crystal, case, theory, result
one Cl atom on free-standing graphene with a divacancy whose 4 rim atoms are replaced by O, where it lands, r2SCAN+rVV10, "ω_max of the guest (harmonic, fixed sheet) 187 cm⁻¹; 2nd largest harmonic wavenumber from the guest-only partial Hessian (sheet frozen) 122 cm⁻¹; 3rd highest harmonic normal-mode frequency of the guest with all host atoms frozen 114 cm⁻¹"
"single Si atom on free-standing 1H-WSe₂ (monolayer), two Se vacancies, one per face, at the shortest possible distance", at its landing spot on the sheet, r2SCAN+rVV10, "ω_max of the guest (harmonic, fixed sheet) 420 cm⁻¹; 2nd largest harmonic wavenumber from the guest-only partial Hessian (sheet frozen) 419 cm⁻¹; 3rd highest harmonic normal-mode frequency of the guest with all host atoms frozen 350 cm⁻¹"
"one N₂ molecule on a free-standing h-BN sheet one atomic layer thick with a hole made by removing one N atom and its three nearest neighbours, its 6 edge atoms each bearing a single H", permeation TS, r2SCAN+rVV10, "ω_max of the guest (harmonic, fixed sheet) 2435 cm⁻¹; 2nd largest harmonic wavenumber from the guest-only partial Hessian (sheet frozen) 277 cm⁻¹; 3rd highest harmonic normal-mode frequency of the guest with all host atoms frozen 243 cm⁻¹; harmonic wavenumber of guest mode 4 in descending order of frequency (sheet held fixed) 201 cm⁻¹; harmonic wavenumber of guest mode 5 in descending order of frequency (sheet held fixed) 177 cm⁻¹"